Simulation summary

formula	system	theory	remark	result
short-circuited Nb(110)/wurtzite Al₀.₆₇Sc₀.₃₃N(0001)/Nb(110) capacitor	8-cation-layer monodomain film, minority cations ordered in zigzag chains, sharp interfaces, bcc Nb electrodes strained to the film lattice	HSE06 band edges on the r²SCAN+rVV10 line-up	this method missed its lab check; the electrode is strained by up to 5.1%	electron barrier (interface that the polarization points away from) 1.10 eV; electron barrier (interface that the polarization points toward) 1.21 eV; hole barrier (interface that the polarization points away from) 3.12 eV; hole barrier (interface that the polarization points toward) 3.01 eV
reaction Mo(CH2CHCH2)Cp(CO)2* → Mo(CH2CHCH2)(CO)2* + (Cp)* on Mo(321)	-	optB88-vdW//rev-vdW-DF2	the same calculation in rev-vdW-DF2 missed its lab check; the barrier may be far too high, as the path may not begin at the reactant's lowest pose	activation barrier from the adsorbed reactant 0.80 eV; energy of the transition state relative to the gas-phase reactant -4.38 eV
single gas-phase pair of neutral Au and Bi atoms	lowest state found, referenced to the free atoms	scalar-relativistic r²SCAN	not checked against measurements; lacks spin-orbit coupling, which matters here	interaction energy (2 Å apart) 2.162 eV; interaction energy (2.2 Å apart) -1.051 eV; interaction energy (2.4 Å apart) -2.169 eV
an isolated pair of neutral Li and Y atoms	lowest electronic state found, spin-unrestricted	scalar-relativistic LDA	unlike r2SCAN's	net number of unpaired spins (0.4 Å apart) 2